At the r2SCAN meta-GGA level, an In atom (bonded to 5 O; to 6 O without the defect; 2.46 Å from the defect) at interstitial H (charge -1; as H on metal; nearest metals In at 1.9 Å, In at 2.2 Å, In at 2.5 Å, In at 3.4 Å and In at 3.6 Å) in amorphous In-Ga-Zn oxide (In:Ga:Zn = 10:1:1) (remark: not checked against measurements; a learned potential made the glass; usually not the lowest form at this charge; includes a lasting rearrangement of the glass; without the cell's charged background, about 0.2 eV higher per unit of positive charge; with the core hole its sign may differ) shows an initial-state chemical shift of the In 1s binding energy from its mean in the defect-free film of 0.05 eV and an initial-state In 1s core-level binding energy shift relative to the same atom in the defect-free structure of 0.48 eV.
According to DD-PBE0 on r²SCAN geometries, Ni interstitial in a-CaMgSi2O6 (net charge 0, mean of per-cell minimum-energy sites) (remark: not checked against measurements; a learned potential made the glass) has an incorporation energy relative to an isolated Ni atom of -0.93 eV.
According to r²SCAN+rVV10 with HSE06 band edges, an interstitial chromium atom in cubic ordered In0.75Al0.25As (space group No. 215) (ordered alloy) (remark: a lower state may be missing; spin-orbit coupling matters here, and is left out; less sure for a partly filled d or f shell; a charge may not be stable) has a (+2/+1) defect level above the top of the valence band of 0.13 eV and a (+2/+1) defect level below the bottom of the conduction band of 0.91 eV.
According to r2SCAN meta-GGA, a substitutional aluminum impurity in diamond (C) (N↑ − N↓ equivalent to 2 μB at q = +1 and 1 μB at q = 0) (remark: less sure for a partly filled level; one charge would lose its carrier to a band) has a ΔQ in the one-dimensional configuration coordinate diagram (+1/0) of 0.20 amu^½ Å and a peak atomic displacement for the +1/0 charge-state pair of 0.02 Å.
At the HSE06 (relaxed in HSE06) level, F on O's site in amorphous InGaZnO4 (cooled at 3 K/ps) (at an O site originally bonded to Zn at 1.97 Å, In at 2.10 Å, In at 2.27 Å, In at 2.45 Å, Fermi level at the conduction band minimum, against ½F2 and ½O2) (remark: a learned potential made the glass; not checked against measurements; one site in one model; includes a lasting rearrangement of the glass) shows a formation energy at charge -1 of -0.31 eV.
According to RPBE, A15 Mo3Sn (space group No. 223) (remark: not checked against measurements) has a (ħω_p)² of 25.7 eV².
At the r²SCAN+rVV10 level, a gain peak (mostly the symmetric C-H stretch of CH3 bonded to N) in the infrared difference spectrum (after less before, reacting groups only, field normal to the surface, 20 cm-1 line width) of the step O-H* + Hf(NEtMe)4 → O-Hf(NEtMe)3* + HNEtMe on OH/H-terminated Si(100)-(2×1) (one of each per dimer, all OH on the same side of the dimer row) (1.2 nm² per periodic cell) (remark: not checked against measurements; this method's intensities are noisy on Si and Ge, and weak ones by twofold or more; the product may have lower forms) shows an increase in IIR per cell, reported as one line of the same peak amplitude of 93 km/mol.
At the TASK on r²SCAN geometries level, Sn-substituted Si (Fd-3m, dopant site fraction 3.12%, dopant density 1.5×10²¹ cm⁻³) (periodic neutral impurities, r2SCAN lattice of the undoped host, spin-orbit coupling neglected) (remark: not checked against measurements) shows a free carriers per dopant in the host bands of 0.00.
According to binary-encounter-Bethe (BEB) theory on Hartree-Fock orbitals with an ωB97M-V threshold, gaseous Hf(O)H (name: hydridooxohafnium) (remark: not checked against measurements; Hartree-Fock's electronic state may differ from DFT's) has an electron-impact total ionization cross section (TICS) at 8 eV of 0.113 Å², an electron-impact total ionization cross section (TICS) at 10 eV of 0.527 Å², an electron-impact total ionization cross section (TICS) at 12 eV of 0.916 Å², an electron-impact total ionization cross section (TICS) at 15 eV of 2.06 Å², an electron-impact total ionization cross section (TICS) at 20 eV of 3.68 Å² and an electron-impact total ionization cross section (TICS) at 30 eV of 5.45 Å².
According to r²SCAN+rVV10, the reaction H2 → H* + H* on bare Cu(100) surface (in-plane cell area 1.01 nm²) has a transition-state Bader charge of the reacting Cu atom of 0.13 e.
At the ωB97M-V/C-PCM//B3LYP-D4 level, the aqueous cleavage of the Si-O bond of Si(CH3)2(OH)-OSiH3 (a cluster model of a low-k organosilicate) by HF (3 further explicit waters, etchant at 1 mol/L, associative path) (remark: this method missed its lab check; the change with temperature is unreliable) shows a log10 k (Eyring, per bond, k in s⁻¹, 80 °C, 1 M etchant) of -2.7.
At the DD-RSH-CAM level, iridium incorporated on the aluminum sublattice in monoclinic ordered In0.125Al0.875N (space group No. 8) (atomically ordered alloy, substitution at the 4b Wyckoff site, 4 neighbouring N atoms, average site–N distance 1.90 Å) shows a ZPL energy for electron capture by the +1 charge state of 2.78 eV, a structural relaxation energy after a defect of charge +1 captures an electron of 0.75 eV, a mean phonon energy ħω for electron capture at q = +1 of 84 meV, a Huang–Rhys factor (lower bound) for electron capture in the +1 charge state of 8.9, a classical electron capture barrier for charge state +1 of 1.38 eV and a peak emission energy Eem for electron capture at charge +1 (if radiative) of 2.03 eV.
According to scalar-relativistic r²SCAN, a pair of neutral Ca and Bi atoms in vacuum (lowest state found, E_int/Vnn, with Vnn the nuclear repulsion energy) (remark: not checked against measurements; lacks spin-orbit coupling, which matters here) has a ratio of the interatomic potential to the unscreened nuclear Coulomb repulsion at 1.8 Å of 0.000762, a ratio of the interatomic potential to the unscreened nuclear Coulomb repulsion at 2 Å of 0.000362, a ratio of the interatomic potential to the unscreened nuclear Coulomb repulsion at 2.2 Å of 0.000134, a ratio of the interatomic potential to the unscreened nuclear Coulomb repulsion at 2.4 Å of -2.92e-06 and a ratio of the interatomic potential to the unscreened nuclear Coulomb repulsion at 2.6 Å of -9.5e-05.
At the DFT (PBEsol) level, a periodic (111) heterostructure of alternating SrTiO3 and LaScO3 perovskite layers (alternating 2 and 2 cation layers, stress-free, space group P1, pseudocubic axes with a ≤ b ≤ c) (remark: not checked against measurements) shows a length of lattice vector a of 3.955 Å, a cell parameter along the b axis of 3.963 Å, a c lattice parameter of 3.966 Å, a V per formula unit of 62.17 Å³, a mean metal–anion–metal bridging angle between octahedra of 156.8 ° and a largest cell-angle deviation Δθ_max from 90° of 0.1 °.
According to PBE0-D3(BJ), the gas-phase reaction ZnHMe → ZnH + Me has an initial-state Zn-C bond length for the ligand that is lost of 1.926 Å, a sum of Wiberg-Mayer bond orders to the leaving ligand of 0.51, a relaxed bond force constant k_relaxed for the bond that dissociates of 231 N/m, a Bader fragment charge of the leaving ligand before dissociation of -0.40 e and a De to unrelaxed fragments of 352 kJ mol⁻¹.
According to HSE06 hybrid DFT, an interstitial molybdenum atom in monoclinic O2Zr (remark: a lower state may be missing; this method missed its lab check on levels) has a zero-phonon line for hole capture in charge state +2 of 2.84 eV, a lattice relaxation energy for hole capture by the +2 charge state of 1.42 eV, a mean phonon energy ħω for hole capture at q = +2 of 45 meV, a classical hole capture barrier (q = +2) of 0.36 eV, a free-to-bound emission peak (radiative hole capture, initial q = +2) of 1.42 eV and a FWHM at 300 K of the luminescence from hole capture by a centre of charge +2 of 0.71 eV.